Computed values

c-silicon, In–Au defect pair (InSi–AuSi), charge +1, spin 1/2, about Cs symmetry, nucleus: Si with 4 Si at 2.33 to 2.36 Å, 6.19 Å from the atom with the most spin, mean of 2 alike
functional: r²SCAN on HSE06 geometries
remark: the isotropic part lacks core polarization
isotropic ²⁹Si hyperfine coupling a: -9.41 MHz
axial ²⁹Si hyperfine coupling b (A∥ = a + 2b): -3.69 MHz

amorphous ternary oxide containing indium and gallium in a mole ratio of 1 to 5, O atom (bonded to 1 In and 2 Ga; 3.20 Å from the defect) (the lower in coupling of 2 such) at an O vacancy (charge 0; the missing O was bonded to 3 Ga; nearest metals Ga at 1.4 Å, Ga at 1.6 Å, Ga at 2.8 Å, Ga at 3.2 Å and Ga at 3.4 Å)
functional: DFT (r2SCAN)
remark: such values missed their lab check; a learned potential made the glass
quadrupole coupling C_Q of ¹⁷O: 4.33 MHz
field-gradient asymmetry η: 0.38

amorphous indium gallium zinc oxide with an atomic ratio of In:Ga:Zn = 1:3:6, O atom (neighbours Ga at 1.88 Å (which has 4 O), Zn at 2.00 Å (4 O), Zn at 2.04 Å (4 O), Zn at 2.10 Å (4 O)), defect-free, quenched sample 7, 1 eV broadening, energy scale calibrated to ZnO's measured peak
functional: r²SCAN with half a core hole
remark: not checked against measurements; a learned potential made the glass
peak cross-section of the O K-edge absorption (the only peak): 1.50 Mb

the reaction Mo((CH3)3CN)2(N(CH3)2)2* → Mo(CH3C(CH2)(CH3)N)((CH3)3CN)(N(CH3)2)2* + H* on Mo(110) precovered with 24.0 B per nm², 1.75 nm² cell
functional: r²SCAN+rVV10//rev-vdW-DF2
remark: the same calculation in rev-vdW-DF2 missed its lab check on clean surfaces' barriers; the barrier may be far too high, as the path may not begin at the reactant's lowest pose; the search may have missed a lower arrangement of the layer
activation barrier from the adsorbed reactant: 1.86 eV

α-Al2O3(0001) (hydroxylated, bridging OH: 15.3 nm⁻²), band of the O-H stretch of weakly hydrogen-bonded OH bonded to two Al (one mode per cell) at the reacting site after the step O-H* + SiPh(OMe)3 → O-SiPh(OMe)2* + MeOH, 1.4 nm² cell
functional: rev-vdW-DF2
remark: the product may have lower forms
mean length of the stretching bonds: 0.971 Å

monoclinic zirconium dioxide in #14, Ta–Ca defect pair (TaZr–CaZr), charge 0, spin 1/2, about C1 symmetry, nucleus: Zr with 7 O at 2.07 to 2.22 Å, 2.22 Å from the atom with the most spin
functional: hybrid DFT (HSE06)
remark: this charge is never the stable one; the isotropic part lacks core polarization
axial ⁹¹Zr hyperfine coupling b (A∥ = a + 2b): 0.46 MHz

reaction Rh(acac)(cod)* → Rh(CH3C(O)CHC(CH2)O)(cod)* + H* on Rh(211) precovered with 7.9 NH per nm², 1.78 nm² cell, acac: acetylacetonate, cod: 1,5-cyclooctadiene
functional: r²SCAN+rVV10//rev-vdW-DF2
remark: the same calculation in rev-vdW-DF2 missed its lab check on clean surfaces' barriers; the clean surface was searched harder than the layer; the slab's lower magnetic state isn't used; it binds differently on the clean surface
energy of the transition state less that on the clean surface, both relative to the gas: 3.36 eV

sulfur-substituted Zn0.67Mg0.33O in the layered hexagonal structure held planar, with 4.17% of anion sites occupied by S, stress-free, one quasi-random Zn32Mg16O46S2 cell
functional: DFT (LDA)
remark: not checked against measurements
lattice constant a: 3.420 Å
lattice constant c: 4.381 Å

gas-phase ligand-exchange reaction PtH(CH3)(CO)2 + BH3 → PtH2(CO)2 + BH2CH3
functional: PBE0-D3(BJ)//ωB97X-D3(BJ)
remark: not checked against measurements
reaction enthalpy at 298 K: -67.2 kJ/mol

CH3OH* decomposition to CH3O* + H* over Ir(111) in the presence of coadsorbed ethylcyclopentadienyl (EtCp) at 1.9 nm⁻², 1.61 nm² cell
functional: optB88-vdW//rev-vdW-DF2
remark: the same calculation in rev-vdW-DF2 missed its lab check on clean surfaces' barriers; it binds differently on the clean surface; the clean surface's cell may differ in width
energy of the transition state less that on the clean surface, both relative to the gas: 0.02 eV

N DB with two Ga back bonds and one Al back bond near the Si3N4/Al0.25Ga0.75N interfaces on the polar faces, 1.0 Å into the Al0.25Ga0.75N from interface 2, the N face, (000-1), of Al0.25Ga0.75N against Si3N4, total charge 0, reaction: N-H → bare N + H on a nearby anion
functional: DFT (r2SCAN)
remark: one path at one site in one model; the bonds that change differ from those named; only H's modes are counted; not checked against measurements
zero-point correction to the forward barrier (with hydrogen): -0.136 eV
zero-point correction to the forward barrier (with deuterium): -0.096 eV
zero-point correction to the reverse barrier (with hydrogen): -0.152 eV
zero-point correction to the reverse barrier (with deuterium): -0.107 eV
zero-point correction to the reaction energy (with hydrogen): 0.016 eV
zero-point correction to the reaction energy (with deuterium): 0.011 eV

amorphous In-Zn oxide (In:Zn = 1:2), Zn atom (bonded to 5 O at 2.01 to 2.26 Å), defect-free, quenched sample 7
functional: DFT (r2SCAN)
remark: such values missed their lab check; a learned potential made the glass
quadrupole coupling C_Q of ⁶⁷Zn: 15.7 MHz
field-gradient asymmetry η: 0.39

a Si dangling bond (backed by two Si and one O) near the interface of SiO2 on Si(001), 1.2 Å into the Si from interface 1, total charge 0, reaction: Si• + NH3 → Si-NH2 + H
functional: r²SCAN+rVV10
remark: one path at one site in one model; the bonds that change differ from those named; the released atom ends up bonded, not free; only one step of a longer route, starting from an intermediate; not checked against measurements
energy of the transition state relative to the neutral dangling bond alone and NH3 in the gas: -0.17 eV

4H-silicon carbide in #186, Si-site vanadium adjacent to antisite C on the Si sublattice, 4H polytype, charge -1, spin 1, on the quasi-cubic site of Si and the quasi-cubic site of Si, about C1 symmetry, nucleus: Si with 4 C at 1.85 to 1.91 Å, 3.17 Å from the atom with the most spin
functional: PBEsol on HSE06 geometries
net spin on the atom (in its Voronoi cell): 0.011 electrons

fully NH-covered TiN(111), with NH on the N sites that continue the bulk lattice, Cl atom (bonded to Zr; accepting an H bond from N; one of 4 alike) of intact adsorbed ZrCl4, coverage 1.08 per nm²
functional: r²SCAN+rVV10
remark: an idealized termination
bond length Cl-Zr: 2.48 Å
hydrogen-bond length from H to its acceptor (accepted from N): 2.21 Å
height above the adsorbate-free surface's top heavy atom: 2.8 Å

SiH2I2 + CH3CH(CH3)OH → SiHI2OCH(CH3)2 + H2 (gas-phase protonolysis)
functional: PW6B95-D3(BJ)//ωB97X-D3(BJ)
remark: the same calculation in ωB97M-V missed its lab check on activation energies
activation enthalpy at 298 K (from separated reactants, singlet path): 102.6 kJ/mol

otherwise clean (110)-oriented GaSb surface, reaction Ga(C2H5)2* → GaC2H5* + H* + C2H4(g) (β-hydride elimination; the group's β H atom goes to a surface Ga atom that is three or more bonds from its site) at two bonded surface atoms (Ga-H and Sb-Ga(C2H5)2), 1.58 nm² cell
functional: transition-state theory on rev-vdW-DF2//r²SCAN+rVV10
remark: not checked against measurements; the products lie above the transition state
log10 of the rate constant of crossing the barrier in s⁻¹ (400 °C): 4.1
log10 of the rate constant of crossing the barrier in s⁻¹ (550 °C): 5.7
log10 of the rate constant of crossing the barrier in s⁻¹ (700 °C): 6.8

TS2 structure on the Si–N cleavage pathway of SiF3-NHBH2 (a molecular model of SiBN) reacting with H3PO4 in water, 3 further explicit waters, etchant at 1 mol/L, associative path; at this point: H transfer
functional: B3LYP-D4/C-PCM
Si-N distance (bond to the leaving group): 1.880 Å
magnitude of the imaginary frequency: 1044 cm-1

wurtzite beryllia in #186, C at an interstitial site (C_i)
functional: DD-RSH-CAM
remark: a lower state may be missing; the host's gap may be too wide; this method missed its lab check
transition level above valence band (+4/+2): 3.38 eV
transition level below conduction band (+4/+2): 8.28 eV
transition level above valence band (+2/+1): 4.99 eV
transition level below conduction band (+2/+1): 6.67 eV
transition level above valence band (-1/-2): 8.02 eV
transition level below conduction band (-1/-2): 3.64 eV

bixbyite indium(III) oxide in #206, Zn–Ge defect pair (ZnIn–GeIn), charge +1, spin 1/2, on the In site with 6 O at a mean 2.18 Å and the In site with 6 O at a mean 2.19 Å, about C1 symmetry, nucleus: In with 6 O at 2.11 to 2.43 Å, 2.43 Å from the atom with the most spin
functional: hybrid DFT (HSE06)
remark: a lower, rearranged state exists; the isotropic part lacks core polarization
principal ¹¹⁵In hyperfine value (smallest in size): -207 MHz
principal ¹¹⁵In hyperfine value (middle in size): -214 MHz
principal ¹¹⁵In hyperfine value (largest in size): -215 MHz

clean (100) face of germanium with p(2×2)-ordered buckled dimers, band of the antisymmetric deformation of CH3 bonded to Si (mixed with the umbrella of CH3 bonded to N; 6 modes per cell) at the reacting site after the step SiMe3(NMe2) → SiMe3* + NMe2*, 1.3 nm² cell
functional: rev-vdW-DF2
remark: the product may have lower forms
harmonic wavenumber (intensity-weighted mean): 1397 cm-1

amorphous indium gallium zinc oxide with an atomic ratio of In:Ga:Zn = 10:1:1, O atom (neighbours Zn at 2.05 Å (which has 4 O), In at 2.21 Å (5 O), In at 2.22 Å (5 O), In at 2.27 Å (5 O); 1.64 Å from the defect) at an O vacancy (charge +2; the missing O was bonded to 2 In and 1 Zn; nearest metals Zn at 1.9 Å, In at 2.2 Å, In at 2.3 Å, In at 3.2 Å and In at 3.5 Å), 1 eV broadening, energy scale calibrated to ZnO's measured peak
functional: r²SCAN with half a core hole
remark: not checked against measurements; a learned potential made the glass
peak cross-section of the O K-edge absorption (1st of 2 peaks): 1.19 Mb
peak cross-section of the O K-edge absorption (2nd of 2 peaks): 0.91 Mb

amorphous indium gallium zinc oxide with an atomic ratio of In:Ga:Zn = 4:1:1, O atom (bonded to 3 In and 1 Ga; 3.18 Å from the defect) at interstitial H (charge -1; as a hydroxyl; nearest metals In at 2.6 Å, In at 2.7 Å, In at 2.8 Å, Zn at 3.2 Å and In at 3.2 Å)
functional: DFT (r2SCAN)
remark: such values missed their lab check; a learned potential made the glass; it may ionize in a larger cell; metals trap two of the electrons, and in HSE06 such forms are almost never as stable as charge +1
quadrupole coupling C_Q of ¹⁷O: 2.29 MHz
field-gradient asymmetry η: 0.65

trigonal Ta2N (ditantalum nitride) in #164, freestanding 0.71 nm thick membrane with (10-10) surface orientation, made, 8 atomic layers, both faces Ta-terminated and cut 0.89 Å above the next Ta layer
functional: PBEsol on rescaled r²SCAN geometries
remark: functionals differ widely on its moments
largest atomic magnetic moment: 0.00 μB